DFT results

Mg3Cs2SiAs4 [C222] / GGA-PBEsol / bulk modulus 25 GPa
W2SiC [Imm2] / GGA-PBEsol / bulk modulus 243 GPa
D03 YMg3 / r²SCAN / bulk modulus 43 GPa
Be2SnGeP4 [I-4] / GGA-PBEsol / bulk modulus 83 GPa
SnGe3Si6 [R3m] / MACE-MPA-0 (machine-learned potential) / bulk modulus 74 GPa
CdHg3Se3Te [R3m] / Stillinger-Weber (force field) / bulk modulus 49 GPa
ZnRh3Y2 [R-3m] / PET-MAD-S 1.6 (machine-learned potential) / bulk modulus 133 GPa
Si4Se7S [P3m1] / rVV10 / bulk modulus 40 GPa
Li2Zn3Al [R-3m] / PET-MAD-S 1.6 (machine-learned potential) / bulk modulus 57 GPa
MgIrZn [Amm2] / GGA-PBEsol / bulk modulus 142 GPa
Hf3ZrZn2In2 [I4mm] / GGA-PBEsol / bulk modulus 112 GPa
RuNiZr4 [I422] / HSE / bulk modulus 130 GPa
AgCuTi4Zr6 [I4/mmm] / GGA-PBEsol / bulk modulus 109 GPa
CuAsSe [P-3m1] / PET-MAD-S 1.6 (machine-learned potential) / bulk modulus 67 GPa
Zn2AuLaSi [Imm2] / GGA-PBEsol / bulk modulus 102 GPa
InAlCdGeSbAs3 [P1] / PET-OMat-S (machine-learned potential) / bulk modulus 50 GPa
Zn4STe3 [P3m1] / GGA-PBEsol / bulk modulus 54 GPa
Nb2TaLiO8 [Cm] / SevenNet-0 (machine-learned potential) / bulk modulus 101 GPa
HgMn4S2Te3 [R3m] / MACE-MPA-0 (machine-learned potential) (remark: not the ground state) / bulk modulus 37 GPa
Bi2Sb2SeTe5 [C2/m] / SevenNet-0+D3(BJ) (machine-learned potential) / bulk modulus 39 GPa
Zn2TiSi [P4/mmm] / GGA-PBEsol / bulk modulus 130 GPa
NiBa [P63/mmc] / HSE / bulk modulus 34 GPa
AuNiSr2N [P4/mmm] / GGA-PBEsol / bulk modulus 74 GPa
Mg2Sn2P3As [C2] / HISS / bulk modulus 65 GPa
Zn7CdS5Se3 [P3m1] / PET-OMat-S (machine-learned potential) / bulk modulus 61 GPa
Mg2NaCsAs2 [P4mm] / PET-OMat-S (machine-learned potential) / bulk modulus 20 GPa
Al2Ca2O5 [Fmmm] / GGA-PBEsol / bulk modulus 141 GPa
Ag4MgP2 [P42/mnm] / PET-OMAD-S (machine-learned potential) / bulk modulus 85 GPa
NbTaRu2N4 [P3m1] / SevenNet-l3i5 (machine-learned potential) (remark: doubtful: it relaxed to a cell whose proportions differ from the given one's by over 8%) / bulk modulus 218 GPa
Co2La2GeSi [P4mm] / MACE-MPA-0 (machine-learned potential) / bulk modulus 51 GPa
AlMo2W [Ama2] / EAM (force field) / bulk modulus 248 GPa
chalcopyrite CdGeP2 [I-42d] / r²SCAN / bulk modulus 74 GPa